the gas-phase reaction LaCl2(SH) → LaCl2 + SH was studied in a collision-limit estimate on ωB97M(2)//PBE0-D3(BJ) (remark: not checked against measurements), where its upper bound on log10(k∞/s⁻¹) at 200 °C equals -26.1, its upper bound on log10(k∞/s⁻¹) at 300 °C equals -18.6 and its upper bound on log10(k∞/s⁻¹) at 400 °C equals -13.3.
the gas-phase reaction Rh(allyl)(cod) → Rh(allyl) + cod (cod: 1,5-cyclooctadiene) was studied in a collision-limit estimate on PBE0-D3(BJ) (remark: not checked against measurements), where its upper bound on log10(k∞/s⁻¹) at 200 °C equals -12.2, its upper bound on log10(k∞/s⁻¹) at 300 °C equals -6.6 and its upper bound on log10(k∞/s⁻¹) at 400 °C equals -2.7.